DFT results

Q: What does r²SCAN+rVV10 give for the band of the antisymmetric deformation of CH3 bonded to O (mixed with the antisymmetric deformation of CH3 bonded to C; 2 modes per cell) at the reacting site after the step O-H* + Hf(MeCp)2Me(OMe) → O-Hf(MeCp)2(OMe)* + CH4 on α-cristobalite SiO2(101) with 4.9 single silanols per nm² (1.6 nm² cell) (remark: the product may have lower forms)?
A: The assigned motion's contribution to the vibrational band is 62 %.

Q: What does r²SCAN+rVV10 give for the band of the bend of OH bonded to two Hf (mixed with the wag of OH2 bonded to Hf; bend of OH bonded to Hf; the lower in wavenumber of 2 such; 5 modes per cell) on hydroxylated monoclinic HfO2(-111) with terminal OH, bridging OH and H2O densities of 2.3, 2.3 and 2.3 nm⁻² respectively (1.3 nm² surface cell)?
A: The assigned motion's contribution to the vibrational band is 47 %.

Q: What does r²SCAN+rVV10 give for the band of the rock of CH3 bonded to N (the 2nd highest in wavenumber of 3 such; one mode per cell) at the reacting site before the step NMe2* + H* → HNMe2 (earlier: HNMe2 dissociates at a bond to H) on clean (0001) surface of ruthenium (1.0 nm² surface cell)?
A: The assigned motion's contribution to the vibrational band is 75 %.

Q: What does r²SCAN+rVV10 give for the band of the rock of CH3 bonded to C (mixed with the C-C stretch of CH3 bonded to C; rock of CH3 bonded to N; the 4th highest in wavenumber of 4 such; 2 modes per cell) at the reacting site after the step Hf(NEtMe)4 → Hf(NEtMe)3* + NEtMe* on Si(100)-p(2×2) (clean, buckled dimers) (1.2 nm² surface cell) (remark: the product may have lower forms)?
A: The assigned motion's contribution to the vibrational band is 20 %.

Q: What does r²SCAN+rVV10 give for the band of the Si-F stretch of F bonded to Si (the lower in wavenumber of 2 such; 4 modes per cell) on amorphous Si3N4 with 4.3 F and 4.3 NH per nm² (1.2 nm² surface cell) (remark: one small patch, and a learned potential made the glass; less sure, as it couples to atoms that were held)?
A: The assigned motion's contribution to the vibrational band is 73 %.

Task: estimate the r²SCAN+rVV10 result for the band of the rock of CH3 bonded to Si (the higher in wavenumber of 2 such; 3 modes per cell) at the reacting site after the step O-H* + SiMe3(NMe2) → O-SiMe3* + HNMe2 on amorphous Al2O3 slab bearing 7.2 OH per square nanometer of surface (1.1 nm² surface cell) (remark: one small patch, and a learned potential made the glass; the product may have lower forms).
Answer: assigned motion's contribution to the vibrational band 79 %

Q: What does r²SCAN+rVV10 give for the band of the bend of H bonded to two Si (mixed with the bend of SiH bonded to two Ge; the higher in wavenumber of 2 such; one mode per cell) at the reacting site after the step H* + H* → H2(g) (with both atoms from the first of two neighbouring top atoms that aren't dimerised (SiH-H and SiH-H); each site atom also has an outer H) on H-covered Ge(001)-2×1, with its top layer of Si (2.6 nm² surface cell) (remark: the product may have lower forms)?
A: The assigned motion's contribution to the vibrational band is 50 %.

Task: estimate the r²SCAN+rVV10 result for the band of the rock of NH2 bonded to Al and N (mixed with the twist of NH2 bonded to Al and N; one mode per cell) at the reacting site after the step N2H4(g) → N2H3* + H* (at two bonded surface atoms (bare Al and bare N)) on clean AlN(10-10) (1.2 nm² surface cell) (remark: the product may have lower forms).
Answer: assigned motion's contribution to the vibrational band 58 %